the reaction Al(CH3)2Cl* + TiF4* → Al(CH3)2ClF* + TiF3* on Al-terminated γ-TiAl(110) was studied in optB88-vdW//rev-vdW-DF2 (remark: this method puts whole depositions too far uphill), where its energy of reaction with all species adsorbed separately equals 0.35 eV.

The reaction Ru(tmm)(CO)3 → Ru(tmm)(CO)3* (between the inhibitors; Ru(tmm)(CO)3 = tricarbonyl(trimethylenemethane)ruthenium) at a full inhibitor layer of ethanol (bound by EtOH → C2H5O* + ½ H2; 6.7 per nm²), less one molecule per cell, on pristine W(110) (1.48 nm² periodic slab model) was studied in rev-vdW-DF2//r²SCAN+rVV10 (remark: not checked against measurements; the inhibitors move aside, over an unknown barrier; the reference layer relaxed to a lower form), where its adsorbed-product state energy with respect to the isolated reactants equals -1.53 eV.

Within rev-vdW-DF2, the reaction CH3O(a) → HCHO(a) + H(a) on RhSi(011) in the MnP structure with Si termination (axes b < a < c) (remark: not checked against measurements) is found to have an energy of reaction with all species adsorbed separately of 0.60 eV.

Within r²SCAN+rVV10, the reaction [C4H7O]* + Mo(CO)6 → [C4H7O]Mo(CO)5* + CO at a full inhibitor layer of butanal (bound by butanal → C4H7O* + ½ H2; 5.9 per nm²), less one molecule per cell, on pristine Mo(110) (1.54 nm² periodic slab model) (remark: not checked against measurements; the separated products may be too high) is found to have a reaction energy including product desorption, relative to the separated reactants of 2.24 eV.

Within r²SCAN+rVV10//rev-vdW-DF2, the reaction CH2CC* → CHCC* + H* on Co(0001) (remark: not checked against measurements) is found to have an energy of reaction with all species adsorbed separately of 0.09 eV.

Within rev-vdW-DF2, Ta(N(CH3)2)(NH2)* → Ta(NH2)* + N(CH3)2* on the N-terminated ε-TaN(10-11) surface (remark: this method puts whole depositions too far uphill) is found to have an energy of reaction with all species adsorbed separately of 0.17 eV.

the conversion of adsorbed Co(CH3)Cl and adsorbed hydrogen into adsorbed CoCl and adsorbed CH4 on Al/Co-terminated CoAl(110) was studied in RPBE//rev-vdW-DF2 (remark: this method puts whole depositions too far uphill; the program warned about an electronic state), where its energy of reaction with all species adsorbed separately equals -0.81 eV.

Within rev-vdW-DF2//r²SCAN+rVV10, the reaction [C2H3O2]* + Ru(tmm)(CO)3 → [C2H3O2]Ru(tmm)(CO)2* + CO (Ru(tmm)(CO)3 = tricarbonyl(trimethylenemethane)ruthenium) at a full inhibitor layer of acetic acid (bound by AcOH + OH* → C2H3O2* + H2O; 3.9 per nm²) on a-Ta2O5 (4.7 OH/nm²) (1.27 nm² periodic slab model) (remark: not checked against measurements; one patch of a glass that a learned potential made; the slab has a lower form) is found to have an adsorbed-product state energy with respect to the isolated reactants of 0.58 eV and a reaction energy including product desorption, relative to the separated reactants of 0.83 eV.